At the PET-OMAD-S (machine-learned potential) level, a (112̄0)-oriented surface of Al₂AsSb in R3m (12.7 Å film) shows a surface energy γ of 0.61 J/m^2.
At the PBE+D3(BJ) level, Cl at the Se position (site 2 of 3) in W₂SSe₃ in C2/m (16.7% Cl) shows a computed maximum bandgap in the neighbourhood of the Fermi energy of 0.321 eV and a computed energy gap between occupied and unoccupied states of 0.000 eV.
At the HSE06 level, a (110)-oriented surface of B1 CaSe (4.2 Å film) shows a computed energy gap of 3.32 eV. In the lab, bulk CaSe (NaCl type, Fm-3m) shows a band gap of 3.85 eV (single crystal, 2 K, indirect, X conduction band to Gamma valence band).
At the PET-OMat-S (machine-learned potential) level, neutral antisite S on the W sublattice in a sheet of WS₂ (36-atom cell, W-rich) shows a ΔEf of 7.05 eV.
According to MACE-MPA-0 (machine-learned potential), a neutral Si monovacancy (site 4 of 4) in Ti₂SiGe in Pm (32-atom cell, from the pure elements) (remark: doubtful) has a ΔEf of 1.80 eV.
According to PBEsol, the (110) surface of Co in Fm-3m (8.6 Å film) has a surface energy γ of 2.86 J/m^2. Experiment gives Co (Fm-3m) a mean surface energy of 1.95 J/m² (solid at melting point).
According to r2SCAN, a (001)-oriented surface of rock-salt SnSe in Fm3̄m (6.0 Å film) has a mean nearest-neighbour (NN) spacing of 2.686 Å, a vertical distance between the film's topmost and bottommost nuclei of 2.862 Å and a smallest interatomic separation of 2.686 Å.
According to PBE, the (110) surface of TaW3 in Fm-3m (6.7 Å film) (remark: doubtful: it includes the strain energy of another functional's geometry) has a surface energy γ of 3.27 J/m^2.